compound & system & method & remark & result \\
\hline
Langmuir–Hinshelwood step cyclo[C(CHCH$_2$)CHCHCHCH](a) + O(a) → cyclo[C(CHCH)CHCHCHCH](a) + OH(a) over Mo(110) & - & rev-vdW-DF2 & - & transition-state C–H bond length for the bond being broken 1.57 angstrom; H-O bond length in the transition state (forming bond) 1.21 angstrom; magnitude of the TS imaginary frequency with the slab atoms held fixed 1388 cm⁻¹; net Bader charge on the adsorbate in the activated complex -2.29 e; zero-point energy correction to the forward activation energy -0.13 eV \\
RuBr$_2$(CO)⁻ formation from gaseous RuBr$_2$(CO)$_2$ by electron-induced dipolar dissociation with loss of CO⁺ & - & B2GP-PLYP-D3(BJ)//ωB97X-D3(BJ) & not checked against measurements & thermochemical threshold E$_{th}$(0 K) 12.57 eV \\
amorphous InGaZnO_x (In/Ga/Zn molar ratio 4/2/3) & O atom (bonded to 3 Ga at 1.88 to 1.92 Å), quenched, defect-free, sample ID 4 & HSE06 on r²SCAN geometries & such values missed their lab check; a learned potential made the glass & oxygen-17 quadrupolar coupling C_Q 5.67 MHz \\
the reaction Mo(NH2)Cp2* → MoCp2* + NH2* on Mo/N-terminated β-Mo2N(001) & - & RPBE//rev-vdW-DF2 & - & activation energy (E$_a$) relative to the adsorbed reactant state 0.54 eV \\
an isolated pair of neutral H and O atoms & lowest electronic state found, classical scattering by the repulsive part of the potential, by centre-of-mass energy & scalar-relativistic MP2 & not checked against measurements & MTCS at 100 eV 0.374 Å²; MTCS at 300 eV 0.151 Å²; MTCS at 1000 eV 0.0382 Å² \\
clean (0001) facet of Ru & reaction Ru(PhEt)(Et-chd) → Ru(PhEt)* + Et-chd* (Ru(PhEt)(Et-chd) = (1-ethyl-1,4-cyclohexadiene)(ethylbenzene)ruthenium) at a full inhibitor layer of butylphosphonic acid (bound by BuPO3H2 → PC4H10O3* + ½ H2; 5.7 per nm²), less one molecule per cell,, 1.57 nm² of surface per supercell & optB88-vdW//r²SCAN+rVV10 & not checked against measurements; from a constrained structure, not a true saddle; its electronic state is in doubt; the inhibitors move aside, over an unknown barrier; the reference layer relaxed to a lower form & energy of the transition state with respect to the separated reactants 7.10 eV; surface reaction barrier starting from the adsorbed state 8.11 eV; change in transition-state energy due to the inhibitor (inhibited − uninhibited, most favorable site on each) 8.92 eV \\
melt-quenched amorphous InGaZnO$_4$ (quench rate 270 K/ps) & O atom (bonded to 2 In, 1 Ga and 1 Zn; 3.48 Å from the defect) at an O vacancy (charge 0; the missing O was bonded to 1 In and 2 Ga; nearest metals Ga at 1.4 Å, Ga at 1.5 Å, In at 2.3 Å, In at 3.3 Å and In at 3.7 Å) & LAK on r²SCAN geometries & such values missed their lab check; a learned potential made the glass; includes a lasting rearrangement of the glass & oxygen-17 quadrupolar coupling C_Q -2.40 MHz \\
non-crystalline In$_2$O$_3$ & reaction In-O + H2O → In-OH + H-O of one molecule with one In-O bond, for a single typical 2.23 Å bond, target In 6-fold coordinated by O, leaving O 4-fold by In at 101°, 103° and 114° to the bond & transition-state theory on r²SCAN+rVV10 & not checked against measurements; a learned potential made the glass; other bonds change too; may be several orders of magnitude too high; the search is unsure in glasses with a metal; rough, as the saddle's unstable mode wasn't resolved; includes a lasting rearrangement of the glass; no tunnelling or back reaction & log₁₀ of the pseudo-first-order rate constant per bond in s⁻¹, in equilibrium with gas at 1 bar and 25 °C -18.1 \\
O vacancy with added H near the amorphous Al$_2$O$_3$/amorphous InGaZnO$_4$ interface & 5.1 Å from interface 2 on the amorphous Al$_2$O$_3$ side & HISS & one site in one model; includes a wider rearrangement of the stack; a lower structure may be missing; the passivant doesn't stay bonded at the defect; its depth differs with its charge; not checked against measurements & passivation energy with respect to molecular H$_2$ for E$_F$ at midgap of amorphous InGaZnO$_4$ (exothermic < 0) -1.78 eV \\
α-cristobalite SiO$_2$(101) surface with 4.9 single silanols/nm² & etch step (*NH)(*O)2SiF + HF(g) + NH3(g) → (*NH)(*O)SiF2 + *OH + NH3(g) (HF breaking the Si-O back bond, with NH3 as the proton's relay; NH in place of one of the site's O neighbours), simulation box with 1.63 nm² in-plane area & HSE06-D3(BJ)//r²SCAN+rVV10 with a ωB97M-V cluster correction & not checked against measurements & ΣE(isolated products) − ΣE(isolated reactants) 0.23 eV; reaction energy from separated reactants to adsorbed products -0.31 eV \\
an O vacancy in amorphous In-Ga-Zn oxide (In:Ga:Zn = 5:1:6) & 162-atom sample no. 1 & HISS & a learned potential made the glass; not checked against measurements; the highest saddle's energy is only estimated & E$_m$ (long-range, from the deepest site), q = +2 1.33 eV \\
MFM capacitor at 0 V (ferroelectric: tetragonal P4mm PbTiO$_3$ (001), both electrodes: Rh (001)) & 17 cation planes thick, ending in PbO, fcc Rh strained to fit the film, abrupt single-domain model & r²SCAN+rVV10 & not checked against measurements & fraction of the bulk out-of-plane polarization retained at the center of the film 99 % \\